Computed values

Within r2SCAN+rVV10, MnGa2 in P4/mmm is found to have an energy gain of the FM state over the most stable alternative spin configuration of -35 meV per magnetic atom.

the Hg₂AgBS₄(010) surface in Pmn2₁ was studied in the study of adsorption in HSE06 (starting from r2SCAN's structures), where its HSE06 adsorption energy of CO equals -0.08 eV.

Ag₃Pt in Pm-3m was studied in r2SCAN, where its volume equals 16.6 Å³ per atom.

In5SnSb3Te in P1 was studied in HSE06 with spin-orbit coupling, where its calculated energy band gap equals 0.09 eV.

YPS in Pnma was studied in r2SCAN, where its calculated energy band gap equals 0.52 eV.

Within PBEsol, Pt9Ag17As in R3m is found to have a ΔEf of -0.03 eV/atom.

Within r2SCAN, AlNaP₂S₆ in Fdd2 is found to have a K0 of 23 GPa.

Zr2Al in I4/mcm was studied in r2SCAN, where its net magnetization equals 0.00 Bohr magnetons per atom.

InAu₂Lu in Fm-3m was studied in r2SCAN, where its calculated energy band gap equals 0.00 eV.

Within r2SCAN, the (21-31) surface of Sr4HfO6 in R-3c is found to have a surface formation energy of 1.03 J/m^2.

Within HSE06, Li2Cd2O3 in R-3m is found to have a calculated Eg (direct) of 2.46 eV and a calculated E_gap with SO coupling of 2.45 eV.

Within HSE06, BiNaSe₂ in R-3m is found to have a calculated energy band gap of 1.70 eV.

Within r2SCAN, Cd₂SrP₂ in P-3m1 is found to have a volume of 24.0 Å³ per atom.

Within r2SCAN, the (001) surface of AlNbO4 in Pbcn is found to have a valence band maximum below the vacuum level of 7.96 eV.

the Zn₁₅Au₂Y₂(10-11) surface in R-3m was studied in r2SCAN, where its surface formation energy equals 1.24 J/m^2.

the chalcopyrite lithium aluminum ditelluride(211) surface was studied in r2SCAN, where its surface formation energy equals 0.47 J/m^2.

Sn₄Ga₈Mg₃PbN₁₆ in I-4m2 (spin-unpolarized) was studied in r2SCANh, where its volume equals 12.9 Å³ per atom.

Within r2SCAN, against HSE06's band edges, interstitial H in Ga2SnO4 in Ama2 is found to have a donor CTL below the CB minimum of 1.61 eV, an ionization energy of the deepest defect level, measured from the nearer band edge of 1.61 eV, an acceptor charge transition level referenced to the VBM of 2.56 eV and a formation energy of H_i⁺ at the VBM relative to H₂ gas of -0.97 eV.

Zn₃Rh₄La₂ in Cmce was studied in r2SCAN, where its K0 equals 116 GPa.

Within G0W0@r2SCAN, before the exciton, SrIn2O4 in Pnma is found to have a calculated G0W0 band gap without excitonic effects of 3.92 eV.

Within HSE06, Be₉Zn₂₃O₃₂ in P-4 (spin-unpolarized) is found to have a calculated energy band gap of 3.48 eV.

the Co₄Fe₃Ge₂(01-13) surface in P-3m1 was studied in RPBE, where its RPBE ΔE_ads(*O) equals -0.395 eV.

V₇Y₈SiO₃₂ in I-4 was studied in B3LYP (remark: the magnetic order is undecided), where its site magnetic moment (max.) equals 0.19 μ_B and its volume magnetization μ0M equals 0.02 T.

pyrochlore In₂Mn₂O₇ was studied in r2SCAN+U, where its rigidity modulus equals 110 GPa and its tensile modulus equals 282 GPa.